formula	case	theory	remark	result
the gas-phase dissociation LuH2 → LuH + H	-	ωB97M-V//ωB97X-D3(BJ)	not checked against measurements	bond strength (BDE, 0 K) 2.22 eV
methylated amorphous SiO2 (a model of SiOCH), with 2.8 Si-CH3 and 1.4 OH per nm²	RuO4 adsorbed on a full inhibitor layer of butanoic acid (bound by nPrCOOH + OH* → C4H7O2* + H2O; 0.7 per nm²), 1.45 nm² cell	ωB97M-V//r²SCAN+rVV10	not checked against measurements; one patch of a glass that a learned potential made; the slab may have a lower form	adsorption energy for molecular (undissociated) adsorption, negative if favourable -0.43 eV
wurtzite-type Al0.67Sc0.33N(0001) capacitor with C-terminated TaC(111) electrodes at zero bias	t = 8 cation layers, cation-ordered alloy (minority species in zigzag chains), TaC (B1) strained to lattice-match the film, abrupt monodomain model, P directed toward this interface	r²SCAN+rVV10	not checked against measurements	number of contacts from film Al to electrode C, normalized by interface area 7.2 per nm²; minimum distance between Al in the film and C in the electrode 2.04 Å; average Al(film)–C(electrode) bond length 2.04 Å; number of contacts from film Sc to electrode C, normalized by interface area 3.6 per nm²; minimum distance between Sc in the film and C in the electrode 2.23 Å; average Sc(film)–C(electrode) bond length 2.23 Å
gas-phase reaction CH3CH2SH + Si(NH2)(OSiH3)3 → NH3 + Si(OSiH3)3(SCH2CH3)	second reactant: a molecular model of an amino group on oxide; surface modeled: silicon oxynitride	transition-state theory with Eckart tunneling on PBE0-D3(BJ)//ωB97X-D3(BJ)	not checked against measurements	log10 of the bimolecular rate constant in cm³/(molecule·s) at 100 °C (high-pressure limit) -30.2; log10 of the bimolecular rate constant in cm³/(molecule·s) at 200 °C (high-pressure limit) -27.5; log10 of the bimolecular rate constant in cm³/(molecule·s) at 300 °C (high-pressure limit) -25.7; log10 of the bimolecular rate constant in cm³/(molecule·s) at 400 °C (high-pressure limit) -24.4
amorphous In-Ga oxide (In:Ga = 2:1)	In atom (bonded to 5 O; 3.28 Å from the defect) at interstitial H (charge -1; as a hydroxyl; nearest metals Ga at 2.4 Å, In at 2.7 Å, In at 2.8 Å, In at 2.8 Å and In at 3.2 Å)	LAK on r²SCAN geometries	such values missed their lab check, which had only other elements; a learned potential made the glass; it may ionize in a larger cell; metals trap two of the electrons, and in HSE06 such forms are almost never as stable as charge +1	indium-115 quadrupolar coupling C_Q 256 MHz
substrate-free HfO2 film 6 cation layers thick, cut parallel to the (100) plane of the antipolar Pbca crystal	hkl relative to a 10.0 Å × 5.2 Å × 5.0 Å cell, unpassivated	r²SCAN on r²SCAN+rVV10 geometries	not checked against measurements	surface energy σ (mean of both faces) 2.11 J m⁻²; E − E(bulk monoclinic P21/c) 621.8 meV per cation; E_rel of the parent crystal (reference: bulk monoclinic P21/c) 44.1 meV per cation; vacuum-level difference ΔE_vac between the two sides (absolute value) 0.00 eV
elementary step CH3CCHC(CH2)O* + O* → CH2CCHC(CH2)O* + OH* on Mo(110)	-	harmonic transition-state theory on optB88-vdW//rev-vdW-DF2	the same calculation in rev-vdW-DF2 missed its lab check on barriers	200 °C forward rate constant per site at unit coverages, log10(k/s⁻¹) -2.6; 300 °C forward rate constant per site at unit coverages, log10(k/s⁻¹) 0.1; 400 °C forward rate constant per site at unit coverages, log10(k/s⁻¹) 2.0; common logarithm of the rate constant of the back reaction in s⁻¹ per site, at 300 °C and unit coverages 8.1
wurtzite AlN alloyed with Li and Ta at 4.17% and 4.17% of the cation sites, respectively	stress-free, Al44Li2Ta2N48 SQS supercell, one configuration	DFT-r2SCAN	the same calculation in r2SCAN+rVV10 missed its lab check	thickness-mode electromechanical coupling coefficient kt² 8.8 %